First-principles data

Task: estimate the DFT (PBEsol) result for the band of the antisymmetric Si-O stretch of O bonded to two Si (the highest in wavenumber of 3 such; one mode per cell) on amorphous SiO2 with 2.1 OSiMe3/nm² and 2.1 OH/nm² (cell area 1.5 nm²) (remark: one small patch, and a learned potential made the glass).
Answer: average bond length for the stretching mode 1.625 Å

Q: What does r²SCAN+rVV10 give for the band of the antisymmetric Si-H stretch of SiH3 bonded to Si (2 modes per cell) at the reacting site after the step Si2H6(g) → Si2H5* + H* (at the two atoms of one dimer (bare Si and bare Si)) on otherwise H-covered Si(001)-2×1 (2.4 nm² cell) (remark: the product may have lower forms)?
A: The average bond length for the stretching mode is 1.485 Å and the longitudinal Cartesian force constant between the bonded atoms is 16.6 eV/Å².